Q: What does LDA give for ordered W₀.₇₅Mo₀.₂₅O₃ [#123] (at 3 GPa)?
A: The calculated lowest direct bandgap is 0.230 eV.

Q: What does PBE give for AlScIn₂O₆ [#8] (uniaxial [100] strain of -3%)?
A: The calculated lowest direct bandgap is 2.371 eV.

Task: estimate the HSE06@PBE result for tetragonal hafnium dioxide (biaxially strained by +1.5% in the (001) plane).
Answer: calculated lowest direct bandgap 6.393 eV
When unstrained HfO2 (phase not stated) is measured, the smallest direct gap is 5.9 eV.

Q: What does PBE give for ZrAl₂BaO₆ [#121]?
A: The calculated lowest direct bandgap is 3.006 eV.